Computed values

Crystal; Space group; Case; Theory; Remark; Result
monoclinic Cd6Se5Te; Pm, #6; phosphorus on the selenium site (PSe) (site 3 of 5), 1 in 10; DFT-r2SCAN; doubtful; "M_tot per cell 0.500 Bohr magnetons; maximum spin magnetic moment on a single atom 0.107 Bohr magnetons"
CsCrVCl6; P312; neutral Cl vacancy, 27-atom cell; SCAN+rVV10; -; "M_tot per cell 19 Bohr magnetons; maximum spin magnetic moment on a single atom 3.694 Bohr magnetons"
ilmenite nickel titanium trioxide; R-3, #148; iridium on the titanium site (IrTi), 1 in 8; PBEsol+U; not the ground state; "M_tot per cell 15 Bohr magnetons; maximum spin magnetic moment on a single atom 1.737 Bohr magnetons"
U2Cu2As3O; P4/nmm; La substituting for U (12-fold site), 25% La; DFT-HSE06; -; "M_tot per cell 6.185 Bohr magnetons; maximum spin magnetic moment on a single atom 1.935 Bohr magnetons"
NaRhSe2; R-3m; neutral Rh-on-Na antisite, 28-atom cell; r2SCAN+rVV10; -; "M_tot per cell 2 Bohr magnetons; maximum spin magnetic moment on a single atom 1.420 Bohr magnetons"
tetragonal Y2IrNi; P4/mmm, #123; iron on the nickel site (FeNi), 1 in 8; DFT-r2SCAN; doubtful; M_tot per cell 2.506 Bohr magnetons
rhombohedral Hg2Zn3S3Se2; R3m, #160; neutral zinc interstitial (Zn_i), 40-atom cell; DFT-PBEsol; doubtful; "M_tot per cell 0.163 Bohr magnetons; maximum spin magnetic moment on a single atom 0.034 Bohr magnetons"
h-tungstia; P6_3/mcm, #193; neutral tungsten vacancy (VW), 24-atom cell; mTASK; -; "M_tot per cell 4 Bohr magnetons; maximum spin magnetic moment on a single atom 0.847 Bohr magnetons"
tetragonal Fr2TaSCl5; I4mm, #107; neutral chlorine interstitial (Cl_i), 36-atom cell; mTASK; -; "M_tot per cell 1 Bohr magnetons; maximum spin magnetic moment on a single atom 0.572 Bohr magnetons"
Li2MnTeO6; R3; P substituting for O (site 2 of 2), 8.33% P; AK13; -; "M_tot per cell 6.998 Bohr magnetons; maximum spin magnetic moment on a single atom 3.327 Bohr magnetons"
In3Al3PAs5; Pm; Si substituting for As (site 3 of 5), 1 in 10; r2SCAN+rVV10; doubtful: the moment doesn't fit the electron count, so bands are partly filled on this k-mesh; "M_tot per cell 0.555 Bohr magnetons; maximum spin magnetic moment on a single atom 0.120 Bohr magnetons"
B20 CoSi; P213; Cu substituting for Si, 1 in 16; DFT-r2SCAN; doubtful: the moment doesn't fit the electron count, so bands are partly filled on this k-mesh; "M_tot per cell 3.843 Bohr magnetons; maximum spin magnetic moment on a single atom 0.571 Bohr magnetons"
LiTi3O6; R3; neutral Ti vacancy (site 1 of 3), 40-atom cell; DFT-PBEsol; -; "M_tot per cell 0.000 Bohr magnetons; maximum spin magnetic moment on a single atom 0.000 Bohr magnetons"
Fr3FeF6; Fm-3m; Mg substituting for Fe, 1 in 4; DFT-r2SCAN; -; "M_tot per cell 14 Bohr magnetons; maximum spin magnetic moment on a single atom 3.929 Bohr magnetons"
Zn2Mo3O8; P63mc; Mn substituting for Zn (6-fold site), 1 in 4; r2SCAN+rVV10; -; "M_tot per cell 5 Bohr magnetons; maximum spin magnetic moment on a single atom 4.243 Bohr magnetons"
tetradymite-type Sb2SeTe2; -; tungsten on the antimony site (WSb), 1 in 14; optB88-vdW; doubtful: the moment doesn't fit the electron count, so bands are partly filled on this k-mesh; "M_tot per cell 2.83 Bohr magnetons; maximum spin magnetic moment on a single atom 1.871 Bohr magnetons"
monoclinic ZrTiGe4O12; C2, #5; neutral germanium vacancy (VGe) (site 1 of 2), 36-atom cell; DFT-PBEsol; -; "M_tot per cell 2 Bohr magnetons; maximum spin magnetic moment on a single atom 0.542 Bohr magnetons"
trirutile Ta2VO6; -; lead on the tantalum site (Pb_Ta), 1 in 8; DFT-PBEsol; not the ground state; "M_tot per cell 9 Bohr magnetons; maximum spin magnetic moment on a single atom 1.910 Bohr magnetons"
spinel GeCu2O4; I41/amd; P substituting for O, 1 in 16; BEEF-vdW; doubtful; "M_tot per cell 0.287 Bohr magnetons; maximum spin magnetic moment on a single atom 0.544 Bohr magnetons"
BeGaAlSe4; I-4; neutral Al vacancy, 56-atom cell; DFT (LDA); -; "M_tot per cell 2.976 Bohr magnetons; maximum spin magnetic moment on a single atom 0.234 Bohr magnetons"
tetragonal magnesium boronitride; P4/mmm, #123; cadmium on the boron site (CdB), 1 in 4; DFT-PBEsol; -; "M_tot per cell 1 Bohr magnetons; maximum spin magnetic moment on a single atom 0.229 Bohr magnetons"
rhombohedral Mg3InAlO6; R3m, #160; nitrogen on the oxygen site (NO) (site 3 of 6), 1 in 18; DFT-PBEsol; -; "M_tot per cell 1 Bohr magnetons; maximum spin magnetic moment on a single atom 0.490 Bohr magnetons"
triclinic Cu3Nb2O8; P-1, #2; nitrogen on the oxygen site (NO) (site 4 of 4), 1 in 16; r2SCAN+rVV10; not the ground state; "M_tot per cell 5 Bohr magnetons; maximum spin magnetic moment on a single atom 0.681 Bohr magnetons"
trigonal KAgZrF6; P312, #149; neutral potassium interstitial (K_i), 27-atom cell; DFT-PBEsol; -; "M_tot per cell 1 Bohr magnetons; maximum spin magnetic moment on a single atom 0.161 Bohr magnetons"